HSE06 predicts that Cs2MnI4 (P21/m) has a theoretical band gap E$_{g}$ of 4.41 eV. r2SCAN gives tetragonal ordered Hf$_{0.75}$Ti$_{0.25}$Fe (P4/mmm) a theoretical energy gap including spin-orbit interaction of 0.00 eV. r2SCAN predicts that monoclinic Y$_{3}$Sc$_{4}$S$_{8}$ (C2/m) has a modulus of rigidity of 56.8 GPa, a modulus of elasticity in tension of 140 GPa, a Poisson's coefficient ν of 0.24, a crystallographic density D$_{x}$ of 3.80 g/cm^3, a bulk modulus of 88.4 GPa and a universal anisotropy index A^U of 0.82. r2SCAN gives tetragonal Mg$_{5}$Ag$_{4}$In (P4/mmm) an avg. Bader vol. (Mg) of 6.5 Å3, an avg. Bader vol. (Ag) of 30.4 Å3 and an avg. Bader vol. (In) of 35.4 Å3. r2SCAN predicts that rhombohedral Mg$_{4}$Ag$_{2}$Zn (R$\bar{3}$m) has an atomic volume of 19.6 Å³/atom. r2SCAN with spin–orbit coupling predicts that triclinic Na$_{2}$HfSi$_{2}$O$_{7}$ (P$\bar{1}$) has a r2SCAN band gap with spin-orbit coupling of 5.40 eV. r2SCAN+U predicts that trigonal SrCaVF$_{6}$ (P$\bar{3}$1c) has a V magnetic moment of 2.28 μ_B. r2SCAN predicts that orthorhombic Mo$_{3}$Ir$_{5}$ (Amm2) (remark: metallic, and in good metals electrons carry most of the heat) has a bulk-to-shear modulus ratio of 1.72, a longitudinal wave velocity of 5.89 km s⁻¹, a transverse speed of sound of 3.37 km s⁻¹, an average speed of sound of 3.74 km s⁻¹, a Debye temperature T$_{D}$ of 456 K and a κ$_{L}$,min of 1.2 W m-1 K-1. r2SCAN gives L12 AgAu$_{3}$ (Pm$\bar{3}$m) an unscreened free-carrier plasma energy ħω_p of 8.29 eV, an energy of the lowest plasmon mode of 21.37 eV, a quasi-static Q$_{LSPR}$ (−ε$_{1}$/ε$_{2}$) at 633 nm of 6.7, an α$_{s}$ (opaque sample) of 18 %, a VLT (10 nm film) of 63 % and an average interband ε₂ between 800 and 2500 nm of 10. r2SCAN gives NiPt3Ag2 (P-3m1) an absorption cross section per unit volume of a small sphere in water from 400 to 700 nm of 20 μm²/μm³ and an absorption cross section per unit volume of a small sphere in water from 700 to 1350 nm of 3.5 μm²/μm³. r2SCAN gives Sc11Al2Ge8 (I4/mmm) a shortest Sc–Ge bond length of 2.59 Å and a NN Al–Al separation of 2.64 Å. r2SCAN predicts that BaMgAlSn2 (I-4m2) has a theoretical energy gap including spin-orbit interaction of 0.00 eV. r2SCAN predicts that monoclinic Co$_{2}$Rh$_{5}$Pt$_{2}$ (C2/m) has a total DOS at the Fermi energy calculated with SOC of 1.04 per eV per atom and an atomization energy per atom with SOC of 5.12 eV/atom. r2SCAN+U+rVV10 shifted to the HSE06 gap gives triclinic Co(H$_{3}$PO$_{4}$)$_{2}$(H$_{2}$PO$_{4}$)$_{2}$ (P$\bar{1}$) a long-wavelength refractive index of 1.57, a high-frequency dielectric constant of 2.47, an index of refraction n for 589 nm light of 1.58, a static electronic birefringence of 0.058, a refractive-index anisotropy at 589 nm of 0.059 and an Abbe no. of 83. r2SCAN predicts that Ca3AgO4 (Pm-3m) has an Ag 4d partial density of states at the Fermi level per eV per Ag atom of 0.45, a Ca 3d partial density of states at the Fermi level per eV per Ca atom of 0.005 and an O 2p partial density of states at the Fermi level per eV per O atom of 0.20. r2SCAN+rVV10 gives Ba2SnBiAs (P21/m) a real part of the relative permittivity at 633 nm of 12 and an imaginary part of the relative permittivity at 633 nm of 9.4.